Computed values

formula; symmetry; case; functional; remark; result; experiment
Ti4FeRh; P4/mmm; (110) surface, 4.2 Å film; HSE12+SOC; doubtful; density of states within about 0.2 eV of the Fermi level 0.479 states/eV per atom; -
Nb2MnPd; P4/mmm; -; PET-OMat-S (machine-learned potential); -; "shear modulus (Hill average) 32.68 GPa; Young's modulus (Hill average) 92.56 GPa; elastic constant C11 272.3 GPa; elastic constant C12 123.4 GPa; elastic constant C13 150.5 GPa; elastic constant C33 265.6 GPa"; -
SnS (tin(II) sulfide); Amm2; substitutional N on the S site (4-fold site), 1 in 12; DFT (r2SCAN); -; density of states within about 0.4 eV of the Fermi level 0.170 states/eV per atom; -
Ca₂Cr₃O₈; C2/m; -; DFT (PBEsol); -; "density of states within about 0.4 eV of the Fermi level 0.445 states/eV per atom; spin polarisation near the Fermi level 99.97 %; largest spin moment on one atom 1.865 μB"; -
Y₂IrPdC; P4/mmm; substitutional Lu on the Y site, 1 in 12; HSE12s; -; density of states within about 0.4 eV of the Fermi level 0.343 states/eV per atom; -
La₃P₂S; P3̄m1; (112̄0) surface, 10.5 Å film; DFT (PBEsol); -; density of states within about 0.2 eV of the Fermi level 0.243 states/eV per atom; -
Ba₂Au₃Cu; Fmmm; neutral Cu on the Au site (site 1 of 2), 36-atom cell, from the pure elements; DFT (r2SCAN); -; formation energy 1.24 eV; -
Ta2S; -; sheet; r2SCAN+D3(BJ)-ATM; -; work function 3.89 eV; -
Ba₃Ru₂NiO₉; P3̄m1; substitutional Ir on the Ru site, 1 in 4; optB88-vdW; "not the ground state; doubtful: it includes the strain energy of another functional's geometry"; substitution energy 1.00 eV; -
Zr₃CN₂; P6̄m2; neutral C vacancy, 36-atom cell; BEEF-vdW; -; density of states within about 0.4 eV of the Fermi level 0.301 states/eV per atom; -
BeHgZnTe₃; Imm2; (0 1 0) surface, 4.3 Å film; hybrid DFT (HSE06); -; "mean distance to the nearest neighbour 2.503 Å; distance between the film's outermost nuclei 3.668 Å; shortest distance between two atoms 2.342 Å"; -
α-arsenic selenide; -; substitutional Co on the As site (site 1 of 2), 1 in 16; CAM-B3LYP; -; "theoretical widest gap near the Fermi level 4.578 eV; theoretical gap between filled and empty levels 4.578 eV"; undoped As2Se3 (monoclinic, P21/c): optical gap = 2.0 eV (single crystal, 10 K, direct-transition fit to absorption edge)
ScIrBi; F4̄3m; (1 1 0) surface, 4.5 Å film; DFT (r2SCAN); -; density of states within about 0.2 eV of the Fermi level 0.973 states/eV per atom; -
Hf₆NbC₇; R3̄m; neutral Hf vacancy (site 2 of 3), 42-atom cell; DFT (r2SCAN); -; density of states within about 0.4 eV of the Fermi level 0.260 states/eV per atom; -
Ti8ZnSb2; P-1; neutral Zn-on-Ti antisite (site 1 of 4), 33-atom cell; optB88-vdW; -; density of states within about 0.4 eV of the Fermi level 1.126 states/eV per atom; -
Ag₂CdSnS₂Se₂; P1; -; DFT (r2SCAN); doubtful: the gap is so narrow that the bands may be inverted; electron effective mass 0.07 m_e; -
YSc₂Al; P4mm; (1 1 0) surface, 9.4 Å film; DFT-LDA; doubtful: it includes the strain energy of another functional's geometry; surface energy 1.32 J/m2; -
Pd₅Ni₇; -; slab model of the (100) surface, about 12 Å thick ({10-12} on the underlying hexagonal axes), with Ge for the outermost Pd; hybrid DFT (HSE06); doubtful; work function 4.30 eV; -
CoCu₂Al₂; I4mm; (1 1 0) surface, 4.2 Å film; HISS; -; theoretical band gap 0.00 eV; -
NbMo3S4Se4; P-6m2; Sb substituting for Mo (next to 3 S and 3 Se), 16.7% Sb; r2SCAN+D3(BJ); -; "lattice constant a 3.307 Å; lattice constant c 25.41 Å; mean distance from the doped site to its 6 nearest neighbours 2.686 Å; change in volume per atom 3.050 %"; -
VAu; P21/m; (010) surface, 4.1 Å film; r2SCAN+SOC; -; work function 4.41 eV; -
InGaPSb; P4̄m2; substitutional Ge on the Sb site (next to 4 Ga), 1 in 8; MACE-MPA-0+D3(BJ) (machine-learned potential); -; substitution energy 0.31 eV; -
1T-VSe2; P-3m1; Sb substituting for V, 1 in 9; rVV10; -; "lattice constant a 3.502 Å; lattice constant c 6.081 Å; mean distance from the doped site to its 6 nearest neighbours 2.699 Å; change in volume per atom 3.296 %"; -
MgCN₂ (magnesium cyanamide); Pnma; substitutional S on the N site (site 2 of 2), 1 in 16; optB88-vdW; -; "net spin moment of the cell 1 μB; largest spin moment on one atom 0.232 μB"; -
RuCoNi₂; R3̄m; -; optB86b-vdW; doubtful: it includes the strain energy of another functional's geometry; formation energy 0.14 eV/atom; -
Ac₄Cu₃AgO₄SeS₃; Cm; -; hybrid DFT (HSE06); -; volume 19.0 Å³/atom; -
MnAlSi; I4mm; (1 1 0) surface, 4.2 Å film; DFT (PBEsol); -; largest spin moment on one atom 1.938 μB; -
CoCrP₂; P2₁/m; -; hybrid DFT (HSE06); -; bulk modulus 223 GPa; -
Ca₂Ir₂GaAl; C2/c; substitutional Au on the Ir site, 1 in 8; DFT (r2SCAN); doubtful; substitution energy -0.16 eV; -
RbKAgAs; P2₁/m; -; hybrid DFT (HSE06); -; volume 32.1 Å³/atom; -
La₃CdAlS₇; P6₃; -; hybrid DFT (HSE06); -; "lattice constant a 10.23 Å; lattice constant c 6.194 Å"; -
TaV₂Ga; P4/mmm; -; DFT (PBEsol); -; "density of states within about 0.4 eV of the Fermi level 0.828 states/eV per atom; shear modulus (Hill average) 88.09 GPa; Young's modulus (Hill average) 228.2 GPa; elastic constant C11 292.3 GPa; elastic constant C12 151.9 GPa; elastic constant C13 120.0 GPa"; -